Calculated properties

Formula	Space group	Theory	Remark	CuAl₂O₄–CdAl₂O₄ mixing energy (I41/amd endmembers as reference) [meV/atom]
cadmium copper aluminum oxide (CdCuAl₄O₈)	#216	DFT-LDA	doubtful: it includes the strain energy of another functional's geometry	21.48